DFT results

a free-standing (011) film of 8 cation layers cut from polar orthorhombic (Pca21) Hf0.5Zr0.5O2, polar axis c, Hf and Zr in alternate planes, at -1.5% biaxial strain, with 1 × (OH⁻ added on the positive face and H⁺ added on the negative face) per 36 Å² cell by r2SCAN+rVV10 (remark: not checked against measurements) → effective coordination number (ECoN) of cation layer 1 from the positive polar face 5.6, effective coordination number (ECoN) of cation layer 2 from the positive polar face 6.5, effective coordination number (ECoN) of cation layer 3 from the positive polar face 6.8, effective coordination number (ECoN) of cation layer 4 from the positive polar face 6.7, effective coordination number (ECoN) of cation layer 5 from the positive polar face 6.7, effective coordination number (ECoN) of cation layer 6 from the positive polar face 6.7
free-standing (001) slab of tetragonal (P42/nmc) HfO<sub>2</sub> with 6 cation layers, Miller indices referred to a 3.6 × 3.6 × 5.2 Å cell, 2 H<sub>2</sub>O adsorbed per 25 Å² surface cell on each side by r2SCAN+rVV10 (remark: not checked against measurements; the film left that phase as it relaxed, and what it became depends on the search; sensitive to the arrangement of H) → ECN of cation layer 1 from the higher-vacuum-level face 6.4, ECN of cation layer 2 from the higher-vacuum-level face 6.6, ECN of cation layer 3 from the higher-vacuum-level face 6.6, ECN of cation layer 4 from the higher-vacuum-level face 6.6, ECN of cation layer 5 from the higher-vacuum-level face 6.6, ECN of cation layer 6 from the higher-vacuum-level face 6.3
a free-standing (011) film of 8 cation layers cut from monoclinic (P21/c) ZrO2, with 2 H2O taken up on each face per 38 Å² cell by r2SCAN+rVV10 (remark: not checked against measurements) → effective coordination number in cation layer 1 from the surface, averaged over both faces 6.0, effective coordination number in cation layer 2 from the surface, averaged over both faces 6.7, effective coordination number in cation layer 3 from the surface, averaged over both faces 6.7, effective coordination number in cation layer 4 from the surface, averaged over both faces 6.7